First-principles data

A (10-10)-oriented surface of CaMgCu intermetallic (P-62m, no. 189) (film 19.5 angstroms in thickness) was studied in SevenNet-l3i5 (machine-learned potential), where its surface energy σ equals 0.52 J m⁻².